compound & symmetry & theory & remark & highest-frequency Γ mode without LO–TO splitting [cm-1] \\
\hline
Pt3Al2 & P63/mmc & MEAM (force field) & without LO-TO splitting & 443 \\
tetragonal Ca1 Ge6 Ni4 & I4̄2m & MACE-MPA-0 (machine-learned potential) & without LO-TO splitting & 268 \\
tetragonal Cu2 Fe1 Ni1 & P4mm & EAM (force field) & without LO-TO splitting & 291 \\
YNi4Sb2 & P42/mnm & PBEsol & without LO-TO splitting & 258 \\
tetragonal Au2 Ir1 Mg3 & P4/mmm & PET-OMat-S (machine-learned potential) & without LO-TO splitting & 311 \\
orthorhombic Al6 Fe5 Mn1 & Cmmm & SevenNet-0 (machine-learned potential) & without LO-TO splitting & 319 \\
tetragonal Ag1 Pt8 & I4/mmm & PBEsol & without LO-TO splitting & 189 \\
tetragonal Fe1 Pt4 Rh5 & P4/mmm & PBEsol & not the ground state; without LO-TO splitting & 273 \\
tetragonal Fe1 Ti4 & I4/m & MACE-MPA-0 (machine-learned potential) & without LO-TO splitting & 227 \\
rhombohedral Mo5 Ta2 & R3̄m & MACE-MPA-0 (machine-learned potential) & without LO-TO splitting & 231 \\
orthorhombic Fe1 Ni4 Pt3 & Immm & PBEsol & without LO-TO splitting & 254 \\
tetragonal Hf1 Nb1 Sn1 Ti1 & P4mm & PBEsol & without LO-TO splitting & 247 \\
tetragonal magnesium boronitride & P4/mmm & PBEsol & without LO-TO splitting & 1740 \\
tetragonal In2 S4 Te1 & I4/m & PBEsol & without LO-TO splitting & 347 \\
MgNiN & P4/mmm & r²SCAN & without LO-TO splitting & 844 \\
In3Al2PSb4 & Cm & PBEsol & without LO-TO splitting & 389 \\
Mg2MnNi3 & P63/mmc & r²SCAN & without LO-TO splitting & 327 \\
hexagonal In3 La3 Ni1 Pt2 & P6̄2m & PBEsol & without LO-TO splitting & 180 \\
Y2PtTe & R-3m & PBEsol & without LO-TO splitting & 171 \\
YSc2InN4 & Imma & SevenNet-l3i5 (machine-learned potential) & without LO-TO splitting & 590 \\
monoclinic Bi2 Ga1 Sb1 Te6 & Pm & rVV10 & without LO-TO splitting & 158 \\
rhombohedral Co1 Ni1 Ru2 & R3̄m & r²SCAN & doubtful; without LO-TO splitting & 260 \\
rhombohedral Pt1 S8 Sn3 & R3̄m & MACE-MPA-0+D3(BJ) (machine-learned potential) & without LO-TO splitting & 334 \\
orthorhombic Ir5 Ta1 & Cmmm & MACE-MPA-0 (machine-learned potential) & without LO-TO splitting & 175 \\
orthorhombic Te5 Ti1 & Cmcm & rVV10 & without LO-TO splitting & 251 \\
MoPd2Ge3 & Pmc21 & PBEsol & without LO-TO splitting & 283 \\
monoclinic Cu1 Ir1 S2 & P2/m & MACE-MPA-0 (machine-learned potential) & without LO-TO splitting & 382 \\
Li2ZnSi & F-43m & SevenNet-l3i5 (machine-learned potential) & without LO-TO splitting & 368 \\
orthorhombic Ag1 Ca6 Pt5 & Cmmm & PBEsol & without LO-TO splitting & 264 \\
monoclinic Ba2 Hf3 O8 & C2/m & SevenNet-0 (machine-learned potential) & without LO-TO splitting & 627 \\
trigonal Co1 Ga6 Ni2 & P3̄m1 & PBEsol & without LO-TO splitting & 240 \\
Y4AlCl5 & C2/m & PET-MAD-S 1.6 (machine-learned potential) & without LO-TO splitting & 362 \\